crystal & space group & functional & remark & highest Γ-point phonon frequency [1/cm] \\
\hline
CoNi2Al3 & P21/m & MEAM (force field) & doubtful: it relaxed to a cell whose proportions differ from the given one's by over 8%; without LO-TO splitting & 459 \\
CaCdCl4 (calcium cadmium chloride) & #12 & PET-OMat-S+D3(BJ) (machine-learned potential) & without LO-TO splitting & 253 \\